{"compound": "tetragonal ordered Hf0.75Ti0.25Ir3", "space_group": "P4/mmm", "method": "r2SCAN meta-GGA", "absorptive part ε2 of the interband dielectric function averaged from 800 to 2500 nm": 34}
{"compound": "NbRh5Ga4", "space_group": "P4/mmm", "method": "r2SCAN meta-GGA", "absorptive part ε2 of the interband dielectric function averaged from 800 to 2500 nm": 28}
{"compound": "ZnIn4Ga", "space_group": "I422", "method": "r2SCAN meta-GGA", "absorptive part ε2 of the interband dielectric function averaged from 800 to 2500 nm": 94}
{"compound": "tetragonal MgHf3Pd12", "space_group": "P4/mmm", "method": "r2SCAN meta-GGA", "absorptive part ε2 of the interband dielectric function averaged from 800 to 2500 nm": 13}
{"compound": "tetragonal Pd5InSn", "space_group": "P4/mmm", "method": "r2SCAN meta-GGA", "absorptive part ε2 of the interband dielectric function averaged from 800 to 2500 nm": 31}
{"compound": "cubic Zr4CN3", "space_group": "Pm-3m", "method": "r2SCAN meta-GGA", "absorptive part ε2 of the interband dielectric function averaged from 800 to 2500 nm": 13}
{"compound": "orthorhombic Y2Ag2Sn3", "space_group": "Cmcm", "method": "r2SCAN meta-GGA", "absorptive part ε2 of the interband dielectric function averaged from 800 to 2500 nm": 27}
{"compound": "tetragonal LaPtAl2Si", "space_group": "I4mm", "method": "r2SCAN meta-GGA", "absorptive part ε2 of the interband dielectric function averaged from 800 to 2500 nm": 30}
{"compound": "tetragonal Pt2PdIn", "space_group": "I-4m2", "method": "r2SCAN meta-GGA", "absorptive part ε2 of the interband dielectric function averaged from 800 to 2500 nm": 32}
{"compound": "orthorhombic Nb2VRu3", "space_group": "Pmma", "method": "r2SCAN meta-GGA", "absorptive part ε2 of the interband dielectric function averaged from 800 to 2500 nm": 52}
{"compound": "TiAl3-type Pd3Tl", "method": "r2SCAN meta-GGA", "absorptive part ε2 of the interband dielectric function averaged from 800 to 2500 nm": 24}
{"compound": "Cs2Mo3As3", "space_group": "P-6m2", "method": "r2SCAN+rVV10", "absorptive part ε2 of the interband dielectric function averaged from 800 to 2500 nm": 4.3}